DFT results

At the DFT (PBEsol) level, La2CrO6 in I-42m, No. 121 (fixed La2MoO6 cell) (remark: doubtful) shows a hole effective mass mh* harmonically averaged over directions of 3.219 m_0.
At the BLYP level, LuYSc2O6 in R32, No. 155 (remark: doubtful: it includes the strain energy of another functional's geometry) shows a formation energy from the elements of -3.65 eV per atom.